Relaxed structures from a DFT study of the reaction N-AlCl2* + NH2 → N-AlCl(NH2)* + Cl (ligand's substitution by a radical; following N-H* + AlCl3 → N-AlCl2* + HCl; the grafted Al is bonded to one N and two NH2 of the surface) on AlN(10-10), with one NH2 on each top Al and one H on each top N

They can include metastable forms, forms that only their symmetry keeps from distorting, and reference structures, such as a clean host or a free molecule. Many lattices were held, and may come from another functional. Learned potentials proposed many of the starting structures, and made any amorphous part.

A slab (49 Al, 2 Cl, 37 H and 61 N atoms, net moment 1 μB), relaxed in r2SCAN+rVV10 with the first 72 atoms held:
149
Lattice="10.556 0 0 -4.6852 8.7729 0 0 0 30" pbc="T T F"
H 1.182 0.505 6
H 3.919 1.971 6
H 6.657 3.428 6
H -1.161 4.895 6
H 1.577 6.352 6
H 4.315 7.818 6
H 2.739 0.37 6.476
H 5.476 1.83 6.475
H 8.215 3.294 6.476
H 0.396 4.754 6.476
H 3.135 6.218 6.476
H 5.872 7.679 6.476
N 1.778 0.233 6.77
N 4.515 1.695 6.77
N 7.253 3.156 6.771
N -0.566 4.62 6.77
N 2.173 6.081 6.771
N 4.91 7.544 6.77
H 8.093 1.277 7.665
H 0.274 2.738 7.665
H 3.012 4.201 7.665
H 5.75 5.662 7.665
H -2.068 7.125 7.665
H 0.67 8.586 7.665
Al 1.391 0.721 8.49
Al 4.128 2.183 8.49
Al 6.866 3.645 8.49
Al -0.952 5.107 8.49
Al 1.786 6.569 8.49
Al 4.524 8.031 8.49
N 8.298 0.921 8.607
N 0.48 2.384 8.607
N 3.218 3.846 8.607
N 5.956 5.308 8.607
N -1.863 6.77 8.607
N 0.875 8.232 8.607
N 3.023 0.95 9.423
N 5.761 2.412 9.423
N -2.057 3.875 9.423
N 0.681 5.337 9.423
N 3.418 6.799 9.423
N -4.4 8.261 9.423
Al 6.633 0.752 9.457
Al 9.371 2.214 9.457
Al 1.553 3.676 9.457
Al 4.29 5.138 9.457
Al 7.028 6.6 9.457
Al -0.79 8.062 9.457
Al 0.003 0.001 11.213
N 6.924 0.212 11.232
Al 2.741 1.463 11.213
N -0.894 1.674 11.232
Al 5.479 2.925 11.213
N 1.843 3.136 11.232
Al -2.339 4.387 11.213
N 4.581 4.598 11.232
Al 0.398 5.849 11.213
N -3.237 6.06 11.232
Al 3.136 7.311 11.213
N -0.499 7.522 11.232
Al 5.278 0.001 12.131
N 1.648 0.213 12.116
Al 8.016 1.463 12.131
N 4.386 1.676 12.116
Al 0.198 2.925 12.131
N 7.124 3.138 12.116
Al 2.936 4.387 12.131
N -0.694 4.6 12.116
Al 5.673 5.849 12.131
N 2.043 6.062 12.116
Al -2.145 7.311 12.131
N 4.781 7.524 12.116
Al 1.372 0.735 13.904
N 8.296 0.941 13.917
Al 4.109 2.192 13.908
N 0.477 2.408 13.914
Al 6.843 3.657 13.903
N 3.215 3.866 13.919
Al -0.971 5.117 13.907
N 5.948 5.33 13.917
Al 1.766 6.58 13.903
N -1.867 6.789 13.918
Al 4.504 8.04 13.908
N 0.871 8.255 13.917
Al 6.65 0.735 14.81
N 3.015 0.942 14.808
Al -1.168 2.196 14.814
N 5.756 2.407 14.807
Al 1.57 3.652 14.817
N 8.488 3.866 14.797
Al 4.307 5.114 14.822
N 0.681 5.331 14.806
Al 7.04 6.579 14.816
N 3.407 6.787 14.808
Al -0.779 8.042 14.81
N -4.402 8.256 14.798
Al -0.002 0.033 16.57
N 6.925 0.206 16.6
Al 2.751 1.49 16.595
N -0.88 1.686 16.596
Al 5.445 2.933 16.592
N 1.839 3.131 16.602
Al 8.188 4.405 16.57
N 4.585 4.603 16.613
Al 0.392 5.864 16.583
N 7.305 6.056 16.602
Al 3.124 7.322 16.586
N -0.493 7.521 16.6
Al 5.263 0.033 17.441
N 1.667 0.189 17.43
N 7.129 3.107 17.428
N -0.705 4.595 17.397
N 4.788 7.53 17.4
Al 8.049 1.43 17.529
N 4.38 1.687 17.472
Al 0.197 2.939 17.534
Al 2.964 4.311 17.537
Al 5.663 5.863 17.538
N 2.066 6.011 17.472
Al -2.134 7.268 17.53
H -0.867 4.984 18.34
H 4.555 7.898 18.339
H 1.518 0.452 18.411
H 6.995 3.362 18.412
H 1.894 6.328 18.431
N 8.407 0.851 19.225
N -1.828 6.666 19.231
N 0.363 2.699 19.309
N 3.394 3.661 19.258
N 5.712 5.603 19.331
N 0.628 8.746 19.308
Al 4.316 1.859 19.392
H 9.321 1.216 19.508
H -2.589 6.062 19.539
H 4.055 4.357 19.633
H 1.546 8.761 19.744
H 1.019 2.14 19.837
H 0.106 8.006 19.77
H 2.601 3.674 19.905
H 6.04 4.817 19.878
H 5.673 6.413 19.938
H 7.786 1.142 19.973
H -0.091 3.334 19.955
H -1.743 7.352 19.974
Cl 2.765 0.947 20.696
Cl 5.937 2.638 20.696
N 2.079 3.654 22.052
H 2.984 3.448 22.494
H 1.425 3.069 22.586

A slab (49 Al, 1 Cl, 37 H and 61 N atoms), relaxed in r2SCAN+rVV10 with the first 72 atoms held:
148
Lattice="10.556 0 0 -4.6852 8.7729 0 0 0 30" pbc="T T F"
H 1.182 0.505 6
H 3.919 1.971 6
H 6.657 3.428 6
H -1.161 4.895 6
H 1.577 6.352 6
H 4.315 7.818 6
H 2.739 0.37 6.476
H 5.476 1.83 6.475
H 8.215 3.294 6.476
H 0.396 4.754 6.475
H 3.135 6.218 6.476
H 5.872 7.679 6.476
N 1.778 0.233 6.77
N 4.515 1.695 6.77
N 7.253 3.156 6.771
N -0.566 4.62 6.77
N 2.173 6.081 6.771
N 4.91 7.544 6.77
H 8.093 1.277 7.665
H 0.274 2.738 7.665
H 3.012 4.201 7.665
H 5.75 5.662 7.665
H -2.068 7.125 7.665
H 0.67 8.586 7.665
Al 1.391 0.721 8.49
Al 4.128 2.183 8.49
Al 6.866 3.645 8.49
Al -0.952 5.107 8.49
Al 1.786 6.569 8.49
Al 4.524 8.031 8.49
N 8.298 0.921 8.607
N 0.48 2.384 8.607
N 3.218 3.846 8.607
N 5.956 5.308 8.607
N -1.863 6.77 8.607
N 0.875 8.232 8.607
N 3.023 0.95 9.423
N 5.761 2.412 9.423
N -2.057 3.875 9.423
N 0.681 5.337 9.423
N 3.418 6.799 9.423
N -4.4 8.261 9.423
Al 6.633 0.752 9.457
Al 9.371 2.214 9.457
Al 1.553 3.676 9.457
Al 4.29 5.138 9.457
Al 7.028 6.6 9.457
Al -0.79 8.062 9.457
Al 0.003 0.001 11.213
N 6.924 0.212 11.232
Al 2.741 1.463 11.213
N -0.894 1.674 11.232
Al 5.479 2.925 11.213
N 1.843 3.136 11.232
Al -2.339 4.387 11.213
N 4.581 4.598 11.232
Al 0.398 5.849 11.213
N -3.237 6.06 11.232
Al 3.136 7.311 11.213
N -0.499 7.522 11.232
Al 5.278 0.001 12.131
N 1.648 0.213 12.116
Al 8.016 1.463 12.131
N 4.386 1.676 12.116
Al 0.198 2.925 12.131
N 7.124 3.138 12.116
Al 2.936 4.387 12.131
N -0.694 4.6 12.116
Al 5.673 5.849 12.131
N 2.043 6.062 12.116
Al -2.145 7.311 12.131
N 4.781 7.524 12.116
Al 1.371 0.734 13.906
N 8.297 0.942 13.917
Al 4.108 2.192 13.907
N 0.477 2.407 13.914
Al 6.843 3.656 13.904
N 3.214 3.866 13.919
Al -0.971 5.117 13.908
N 5.95 5.33 13.915
Al 1.767 6.58 13.903
N -1.867 6.79 13.917
Al 4.504 8.042 13.908
N 0.872 8.254 13.916
Al 6.649 0.735 14.809
N 3.014 0.943 14.807
Al -1.167 2.196 14.814
N 5.755 2.407 14.803
Al 1.569 3.65 14.818
N 8.488 3.865 14.8
Al 4.308 5.115 14.818
N 0.681 5.33 14.804
Al 7.041 6.579 14.814
N 3.41 6.788 14.809
Al -0.778 8.044 14.81
N -4.404 8.255 14.804
Al 0.003 0.032 16.578
N 6.928 0.207 16.596
Al 2.756 1.488 16.599
N -0.877 1.684 16.599
Al 5.443 2.927 16.59
N 1.838 3.129 16.606
Al 8.184 4.405 16.575
N 4.587 4.603 16.607
Al 0.391 5.866 16.579
N 7.304 6.059 16.599
Al 3.122 7.324 16.586
N -0.49 7.523 16.598
N 1.67 0.184 17.431
N 7.125 3.105 17.424
N -0.706 4.596 17.392
N 4.787 7.528 17.419
Al 5.263 0.036 17.45
Al 8.046 1.438 17.515
N 4.379 1.688 17.474
Al 0.197 2.942 17.537
Al 2.968 4.316 17.526
Al 5.668 5.851 17.537
N 2.066 6.014 17.464
Al -2.128 7.266 17.528
H -0.847 4.985 18.337
H 1.55 0.453 18.416
H 6.952 3.317 18.416
H 1.888 6.329 18.423
H 4.563 7.845 18.371
N -1.811 6.659 19.225
N 8.319 0.922 19.255
N 0.403 2.788 19.328
N 3.339 3.672 19.255
N 5.719 5.528 19.325
N 0.695 8.745 19.308
Al 4.357 1.89 19.408
H 9.281 1.08 19.549
H -2.514 5.994 19.536
H 3.913 4.387 19.714
H 1.651 8.752 19.665
H 2.455 3.591 19.764
H 6.083 4.682 19.75
H 0.19 8.016 19.803
H 7.77 1.469 19.914
H 0.932 2.112 19.865
H -0.296 3.197 19.935
H 5.888 6.302 19.957
H -1.757 7.35 19.967
N 5.732 2.608 20.415
Cl 2.739 0.913 20.612
H 6.193 1.932 21.015
H 5.448 3.356 21.041
